Sr<sub>2</sub>ZnO<sub>3</sub> (space group P-3m1) by DFT-LDA (remark: doubtful: the cell is unstable against strain in DFT) => elastic tensor component C<sub>11</sub> 156.5 GPa, elastic tensor component C<sub>12</sub> 133.9 GPa, elastic tensor component C<sub>13</sub> 84.53 GPa, elastic tensor component C<sub>33</sub> 210.4 GPa, elastic tensor component C<sub>44</sub> 59.95 GPa
CaZn<sub>2</sub>Bi<sub>2</sub> (space group P-3m1) by DFT (r2SCAN) (remark: doubtful: the cell is unstable against strain in DFT) => elastic tensor component C<sub>11</sub> 81.43 GPa, elastic tensor component C<sub>12</sub> 30.86 GPa, elastic tensor component C<sub>13</sub> 24.01 GPa, elastic tensor component C<sub>33</sub> 71.31 GPa, elastic tensor component C<sub>44</sub> 0.05 GPa
Lu<sub>3</sub>O<sub>4</sub>Br (space group P4/mmm) by DFT (PBEsol) (remark: doubtful: the cell is unstable against strain in DFT) => elastic tensor component C<sub>11</sub> 193.4 GPa, elastic tensor component C<sub>12</sub> 74.29 GPa, elastic tensor component C<sub>13</sub> 19.31 GPa, elastic tensor component C<sub>33</sub> 92.25 GPa, elastic tensor component C<sub>44</sub> -12.38 GPa
K<sub>2</sub>CuAuC<sub>4</sub> (space group P4/mmm), keeping the Rb<sub>2</sub>CuAuC<sub>4</sub> lattice by PET-MAD-S 1.6+D3(BJ) (machine-learned potential) => elastic tensor component C<sub>11</sub> 20.50 GPa, elastic tensor component C<sub>12</sub> 5.48 GPa, elastic tensor component C<sub>13</sub> -0.80 GPa, elastic tensor component C<sub>33</sub> 349.9 GPa, elastic tensor component C<sub>44</sub> 0.13 GPa
CaMgGe<sub>2</sub>P<sub>4</sub> (space group I-4) by PET-MAD-S 1.6+D3(BJ) (machine-learned potential) => elastic tensor component C<sub>11</sub> 130.5 GPa, elastic tensor component C<sub>12</sub> 50.63 GPa, elastic tensor component C<sub>13</sub> 48.25 GPa, elastic tensor component C<sub>33</sub> 41.45 GPa, elastic tensor component C<sub>44</sub> 33.70 GPa
K<sub>2</sub>PdBr<sub>6</sub> (space group R-3) by r²SCAN+D3(BJ) (remark: doubtful: the cell is unstable against strain in DFT) => elastic tensor component C<sub>11</sub> 21.84 GPa, elastic tensor component C<sub>12</sub> 21.84 GPa, elastic tensor component C<sub>13</sub> 14.50 GPa, elastic tensor component C<sub>33</sub> 30.49 GPa, elastic tensor component C<sub>44</sub> 2.96 GPa
SnVS2Se2 (space group P-6m2) by rVV10 (remark: doubtful: the cell is unstable against strain in DFT) => elastic tensor component C<sub>11</sub> 96.33 GPa, elastic tensor component C<sub>12</sub> 27.61 GPa, elastic tensor component C<sub>13</sub> 31.78 GPa, elastic tensor component C<sub>33</sub> 44.89 GPa, elastic tensor component C<sub>44</sub> -20.81 GPa
VCrP (space group P-31m) by SevenNet-l3i5 (machine-learned potential) (remark: doubtful: it relaxed to a cell whose proportions differ from the given one's by over 8%) => elastic tensor component C<sub>11</sub> 170.1 GPa, elastic tensor component C<sub>12</sub> 153.7 GPa, elastic tensor component C<sub>13</sub> 137.0 GPa, elastic tensor component C<sub>33</sub> 206.8 GPa, elastic tensor component C<sub>44</sub> 23.11 GPa
Pt<sub>2</sub>CuAl<sub>4</sub> (space group I4/mmm), keeping the Co<sub>2</sub>CuAl<sub>4</sub> lattice by DFT (PBEsol) (remark: doubtful) => elastic tensor component C<sub>11</sub> 303.6 GPa, elastic tensor component C<sub>12</sub> 156.6 GPa
W<sub>2</sub>GaC (space group R-3m) by hybrid DFT (HSE06) (remark: doubtful: the cell is unstable against strain in DFT) => elastic tensor component C<sub>11</sub> 167.2 GPa, elastic tensor component C<sub>12</sub> 230.1 GPa, elastic tensor component C<sub>13</sub> 202.3 GPa, elastic tensor component C<sub>33</sub> 406.6 GPa, elastic tensor component C<sub>44</sub> -187.3 GPa
Ba<sub>2</sub>BO<sub>3</sub>Br (space group P321) by DFT (r2SCAN) (remark: doubtful: the cell is unstable against strain in DFT) => elastic tensor component C<sub>11</sub> -54.80 GPa, elastic tensor component C<sub>12</sub> 130.3 GPa, elastic tensor component C<sub>13</sub> 10.64 GPa, elastic tensor component C<sub>33</sub> 27.65 GPa, elastic tensor component C<sub>44</sub> 3.97 GPa
CaLa2O4 (space group Fd-3m), on the lattice of CaLu2O4 by DFT (PBEsol) => elastic tensor component C<sub>11</sub> 190.0 GPa, elastic tensor component C<sub>12</sub> 229.9 GPa, elastic tensor component C<sub>44</sub> 12.07 GPa
InBN2 (space group R3m) by PET-OMAD-S (machine-learned potential) (remark: doubtful: the cell is unstable against strain in DFT) => elastic tensor component C<sub>11</sub> 83.43 GPa, elastic tensor component C<sub>12</sub> 268.1 GPa, elastic tensor component C<sub>13</sub> 110.5 GPa, elastic tensor component C<sub>33</sub> 529.8 GPa, elastic tensor component C<sub>44</sub> 69.13 GPa
AgIrS<sub>2</sub> (space group P-3m1), keeping the NaIrS<sub>2</sub> lattice by DFT (r2SCAN) => elastic tensor component C<sub>11</sub> 173.5 GPa, elastic tensor component C<sub>12</sub> 72.10 GPa, elastic tensor component C<sub>13</sub> 71.23 GPa, elastic tensor component C<sub>33</sub> 98.48 GPa, elastic tensor component C<sub>44</sub> -5.35 GPa
Sn<sub>3</sub>Sb (space group I-42d) by SevenNet-0 (machine-learned potential) => elastic tensor component C<sub>11</sub> 57.95 GPa, elastic tensor component C<sub>12</sub> 35.91 GPa, elastic tensor component C<sub>13</sub> 27.20 GPa, elastic tensor component C<sub>33</sub> 71.32 GPa, elastic tensor component C<sub>44</sub> 2.14 GPa
Mg<sub>5</sub>Pd<sub>4</sub>Co (space group P4/mmm) by EAM (force field) => elastic tensor component C<sub>11</sub> 83.50 GPa, elastic tensor component C<sub>12</sub> 102.7 GPa, elastic tensor component C<sub>13</sub> 93.28 GPa, elastic tensor component C<sub>33</sub> 105.4 GPa, elastic tensor component C<sub>44</sub> 62.98 GPa